First-principles data

We ran DFT-LDA on ordered In0.5Ga0.5SeI in Cm (biaxial ε_∥ = +1.5%, (010) plane) and found that its lowest zone-centre optic mode frequency (negative when imaginary) is 23.14 cm⁻¹. When ordered CdSnS0.5Se1.5 in Pmm2 is calculated with GGA-PBEsol, the lowest zone-centre optic mode frequency (negative when imaginary) is -56.00 cm⁻¹. When Rh3W in P63/mmc is calculated with HSE06 hybrid DFT, the lowest zone-centre optic mode frequency (negative when imaginary) is 101.9 cm⁻¹. When Ge2N8PbSi3 in R-3m is calculated with GGA-PBEsol, the lowest zone-centre optic mode frequency (negative when imaginary) is 118.6 cm⁻¹.